We ran r2SCAN on a Ga atom (bonded to 4 O; 2.43 Å from the defect) at interstitial H (charge +1; as a hydroxyl; nearest metals Ga at 2.4 Å, Ga at 2.6 Å, In at 2.7 Å, Ga at 2.9 Å and Ga at 3.6 Å) in amorphous In-Ga-O with In:Ga = 1:5 (remark: such values missed their lab check; a learned potential made the glass) and found that its gallium-71 quadrupolar coupling C_Q is -21.6 MHz and its quadrupolar asymmetry parameter ηQ is 0.19.